DFT results

| crystal | symmetry | method | result |
|---|---|---|---|
| ScZn2In | Amm2 | r2SCAN | interband contribution to ε$_{2}$ at 3 eV 14; interband contribution to ε$_{2}$ at 5 eV 9.8 |
| monoclinic Ti$_{6}$GeC$_{3}$ | P2$_{1}$/m, #11 | r2SCAN | interband contribution to ε$_{2}$ at 3 eV 13; interband contribution to ε$_{2}$ at 5 eV 11 |
| Zr4Al3 | P6/mmm | r2SCAN | interband contribution to ε$_{2}$ at 3 eV 12; interband contribution to ε$_{2}$ at 5 eV 12 |
| monoclinic PdPt$_{2}$B$_{2}$ | Cc, #9 | r2SCAN | interband contribution to ε$_{2}$ at 3 eV 15; interband contribution to ε$_{2}$ at 5 eV 11 |
| tetragonal HfZrIn$_{2}$ | P4/mmm, #123 | r2SCAN | interband contribution to ε$_{2}$ at 0.5 eV 31; interband contribution to ε$_{2}$ at 0.75 eV 19; interband contribution to ε$_{2}$ at 1 eV 13; interband contribution to ε$_{2}$ at 1.25 eV 16; interband contribution to ε$_{2}$ at 1.5 eV 19; interband contribution to ε$_{2}$ at 2 eV 17 |
| Pt5Ge | C2/m | r2SCAN | interband contribution to ε$_{2}$ at 3 eV 14; interband contribution to ε$_{2}$ at 5 eV 8.2 |
| PtTe2Br | C2/m | r2SCAN+rVV10 | interband contribution to ε$_{2}$ at 3 eV 14; interband contribution to ε$_{2}$ at 5 eV 3.4 |
| YZrP | I4/mmm | r2SCAN | interband contribution to ε$_{2}$ at 0.5 eV 50; interband contribution to ε$_{2}$ at 0.75 eV 41; interband contribution to ε$_{2}$ at 1 eV 32; interband contribution to ε$_{2}$ at 1.25 eV 22; interband contribution to ε$_{2}$ at 1.5 eV 18; interband contribution to ε$_{2}$ at 2 eV 14 |